Crystal  Case  Functional  Remark  Result
GaAs (F-43m) with Sn on 3.12% of the Ga sites (6.9×10²⁰ cm⁻³)  periodic array of neutral dopants, at the undoped r2SCAN lattice, no spin-orbit coupling  TASK on r²SCAN geometries  not checked against measurements  root-mean-square matrix element for electron scattering by dopants, multiplied by the cell volume, at wavevector transfer 0.96 Å⁻¹ and 0.42 eV from the band edge 64 eV Å³
Si3Ge:C (P-4m2, 12.5% of Ge sites, [C] = 1.5×10²¹ cm⁻³)  ordered alloy, periodic dopants in charge state q = 0, undoped lattice parameters from r2SCAN, w/o SOC  r²SCAN  not checked against measurements  root-mean-square matrix element for electron scattering by dopants, multiplied by the cell volume, at wavevector transfer 1.14 Å⁻¹ and 0.20 eV from the band edge 5 eV Å³
R3m-structured InGaZnO4 with 7.7×10²⁰ Hf atoms per cubic centimeter in place of 6.25% of its In atoms  crystal with Ga and Zn in separate layers, periodic array of neutral dopants, at the undoped r2SCAN lattice, site symmetry 3m, no spin-orbit coupling  TASK on r²SCAN geometries  not checked against measurements; another form is close in energy, and other methods may prefer it  root-mean-square matrix element for electron scattering by dopants, multiplied by the cell volume, at wavevector transfer 0.60 Å⁻¹ and 1.09 eV from the band edge 43 eV Å³
nitrogen-doped GaAs (F-43m) with a dopant concentration of 6.9×10²⁰ atoms/cm³ (3.12% of the arsenic replaced)  regularly spaced neutral dopants, constrained to the pristine r2SCAN cell, no SO coupling  TASK on r²SCAN geometries  not checked against measurements  root-mean-square matrix element for electron scattering by dopants, multiplied by the cell volume, at wavevector transfer 0.96 Å⁻¹ and 0.42 eV from the band edge 310 eV Å³
Ge-doped InGaZnO4 (R3m, 11.1% of Zn sites substituted, 1.4×10²¹ cm⁻³)  crystal with separate Ga and Zn layers, neutral dopants in a periodic supercell, undoped r2SCAN lattice parameters, without SOC  r²SCAN  not checked against measurements  root-mean-square matrix element for electron scattering by dopants, multiplied by the cell volume, at wavevector transfer 0.73 Å⁻¹ and 1.51 eV from the band edge 62 eV Å³
GaAs (F-43m) with Te on 3.12% of the As sites (6.9×10²⁰ cm⁻³)  periodic array of neutral dopants, at the undoped r2SCAN lattice, no spin-orbit coupling  TASK on r²SCAN geometries  not checked against measurements  root-mean-square matrix element for electron scattering by dopants, multiplied by the cell volume, at wavevector transfer 0.96 Å⁻¹ and 0.42 eV from the band edge 33 eV Å³
selenium-doped InAs (F-43m) with a dopant concentration of 5.6×10²⁰ atoms/cm³ (3.12% of the arsenic replaced)  periodically repeated neutral impurity, at the pure host's r2SCAN+rVV10 lattice constants, SOC not included  LAK on r²SCAN geometries  not checked against measurements  root-mean-square matrix element for electron scattering by dopants, multiplied by the cell volume, at wavevector transfer 0.90 Å⁻¹ and 1.27 eV from the band edge 58 eV Å³
bismuth-doped InP (F-43m) with a dopant concentration of 6.1×10²⁰ atoms/cm³ (3.12% of the phosphorus replaced)  periodically repeated neutral impurity, at the pure host's r2SCAN+rVV10 lattice constants, SOC not included  r²SCAN  not checked against measurements  root-mean-square matrix element for electron scattering by dopants, multiplied by the cell volume, at wavevector transfer 0.93 Å⁻¹ and 0.90 eV from the band edge 60 eV Å³
Sb-doped Ge (Fd-3m, 3.4×10²⁰ cm⁻³, 0.781 at.% substitutional Sb)  regularly spaced neutral dopants, constrained to the pristine r2SCAN cell, no SO coupling, CBM assigned to the L point  r²SCAN  not checked against measurements  root-mean-square matrix element for electron scattering by dopants, multiplied by the cell volume, at wavevector transfer 0.96 Å⁻¹ and 0.02 eV from the band edge 3 eV Å³
O-site-doped ZnO (P63mc, [S]/([S]+[O]) = 6.25%, N_S = 2.6×10²¹ cm⁻³)  regularly spaced neutral dopants, constrained to the pristine r2SCAN cell, no SO coupling  r²SCAN  not checked against measurements  root-mean-square matrix element for electron scattering by dopants, multiplied by the cell volume, at wavevector transfer 0.60 Å⁻¹ and 1.05 eV from the band edge 38 eV Å³
4H-SiC (P63mc) with Ge on 2.08% of the Si sites (1.0×10²¹ cm⁻³)  periodic array of neutral dopants, site beside 4 C (hexagonal), at the undoped r2SCAN lattice, site symmetry 3m, no spin-orbit coupling  TASK on r²SCAN geometries  not checked against measurements; another form is close in energy, and other methods may prefer it  root-mean-square matrix element for electron scattering by dopants, multiplied by the cell volume, at wavevector transfer 1.18 Å⁻¹ and 0.00 eV from the band edge 10 eV Å³
InGaZnO4 (R3m) with Sb on 25% of the Zn sites (3.1×10²¹ cm⁻³)  crystal with Ga and Zn in separate layers, periodic array of neutral dopants, at the undoped r2SCAN lattice, site symmetry m, no spin-orbit coupling  HSE06 on r²SCAN geometries  not checked against measurements  root-mean-square matrix element for electron scattering by dopants, multiplied by the cell volume, at wavevector transfer 1.12 Å⁻¹ and 2.69 eV from the band edge 140 eV Å³
Zr-doped InGaZnO4 (R3m, 11.1% of In sites substituted, 1.4×10²¹ cm⁻³)  crystal with separate Ga and Zn layers, neutral dopants in a periodic supercell, undoped r2SCAN lattice parameters, without SOC  HSE06 on r²SCAN geometries  not checked against measurements  root-mean-square matrix element for electron scattering by dopants, multiplied by the cell volume, at wavevector transfer 0.73 Å⁻¹ and 1.51 eV from the band edge 41 eV Å³
molybdenum-doped SnO2 (P42/mnm) with [Mo_Sn] = 8.6×10²⁰ cm⁻³ (3.12% of that sublattice)  regularly spaced neutral dopants, constrained to the pristine r2SCAN cell, no SO coupling  r²SCAN  not checked against measurements; dopant states pin the Fermi level, so the carrier count is an estimate  root-mean-square matrix element for electron scattering by dopants, multiplied by the cell volume, at wavevector transfer 0.66 Å⁻¹ and 1.28 eV from the band edge 78 eV Å³
InGaZnO4 (R3m) with F on 6.25% of the O sites (3.1×10²¹ cm⁻³)  crystal with Ga and Zn in separate layers, periodic array of neutral dopants, site beside 1 Ga and 3 Zn, at the undoped r2SCAN lattice, site symmetry 3m, no spin-orbit coupling  LAK on r²SCAN geometries  not checked against measurements; another form is close in energy, and other methods may prefer it  root-mean-square matrix element for electron scattering by dopants, multiplied by the cell volume, at wavevector transfer 1.12 Å⁻¹ and 2.69 eV from the band edge 26 eV Å³
Si3Ge (P-4m2) with P on 2.08% of the Ge sites (2.5×10²⁰ cm⁻³)  ordered alloy, periodic array of neutral dopants, at the undoped r2SCAN lattice, no spin-orbit coupling  r²SCAN  not checked against measurements  root-mean-square matrix element for electron scattering by dopants, multiplied by the cell volume, at wavevector transfer 0.38 Å⁻¹ and 0.18 eV from the band edge 54 eV Å³
Pb-doped Si (Fd-3m, 7.7×10²⁰ cm⁻³, 1.56 at.% substitutional Pb)  regularly spaced neutral dopants, constrained to the pristine r2SCAN cell, no SO coupling  TASK on r²SCAN geometries  not checked against measurements  root-mean-square matrix element for electron scattering by dopants, multiplied by the cell volume, at wavevector transfer 0.58 Å⁻¹ and 0.04 eV from the band edge 37 eV Å³
molybdenum-doped SnO2 (P42/mnm) with [Mo_Sn] = 5.7×10²⁰ cm⁻³ (2.08% of that sublattice)  regularly spaced neutral dopants, constrained to the pristine r2SCAN cell, no SO coupling  LAK on r²SCAN geometries  not checked against measurements  root-mean-square matrix element for electron scattering by dopants, multiplied by the cell volume, at wavevector transfer 0.57 Å⁻¹ and 1.07 eV from the band edge 78 eV Å³
β-Ga2O3 (C2/m) with W on 4.17% of the Ga sites (1.6×10²¹ cm⁻³)  periodic array of neutral dopants, site beside 6 O, at the undoped r2SCAN lattice, site symmetry m, no spin-orbit coupling  LAK on r²SCAN geometries  not checked against measurements; dopant states pin the Fermi level, so the carrier count is an estimate  root-mean-square matrix element for electron scattering by dopants, multiplied by the cell volume, at wavevector transfer 0.67 Å⁻¹ and 1.21 eV from the band edge 48 eV Å³
4H-SiC (P63mc) with Sn on 2.78% of the Si sites (1.3×10²¹ cm⁻³)  periodic array of neutral dopants, site beside 4 C (hexagonal), at the undoped r2SCAN lattice, site symmetry 3m, no spin-orbit coupling  TASK on r²SCAN geometries  not checked against measurements; another form is close in energy, and other methods may prefer it  root-mean-square matrix element for electron scattering by dopants, multiplied by the cell volume, at wavevector transfer 0.79 Å⁻¹ and 0.40 eV from the band edge 8 eV Å³
F-43m phase of InAs with Si-for-In substitution at 6.25% of the In positions (doping level 1.1×10²¹ cm⁻³)  periodically repeated neutral impurity, at the pure host's r2SCAN+rVV10 lattice constants, SOC not included  HSE06 on r²SCAN geometries  not checked against measurements  root-mean-square matrix element for electron scattering by dopants, multiplied by the cell volume, at wavevector transfer 1.03 Å⁻¹ and 1.19 eV from the band edge 62 eV Å³
Bi-doped Ge (Fd-3m, 6.8×10²⁰ cm⁻³, 1.56 at.% substitutional Bi)  regularly spaced neutral dopants, constrained to the pristine r2SCAN cell, no SO coupling, CBM assigned to the L point  TASK on r²SCAN geometries  not checked against measurements  root-mean-square matrix element for electron scattering by dopants, multiplied by the cell volume, at wavevector transfer 0.96 Å⁻¹ and 0.02 eV from the band edge 31 eV Å³
ZnO (P63mc) with Be on 2.78% of the Zn sites (1.2×10²¹ cm⁻³)  periodic array of neutral dopants, at the undoped r2SCAN lattice, no spin-orbit coupling  LAK on r²SCAN geometries  not checked against measurements  root-mean-square matrix element for electron scattering by dopants, multiplied by the cell volume, at wavevector transfer 0.60 Å⁻¹ and 1.05 eV from the band edge 37 eV Å³
selenium-doped InAs (F-43m) with a dopant concentration of 6.6×10²⁰ atoms/cm³ (3.7% of the arsenic replaced)  periodically repeated neutral impurity, at the pure host's r2SCAN+rVV10 lattice constants, SOC not included  HSE06 on r²SCAN geometries  not checked against measurements  root-mean-square matrix element for electron scattering by dopants, multiplied by the cell volume, at wavevector transfer 0.60 Å⁻¹ and 1.21 eV from the band edge 88 eV Å³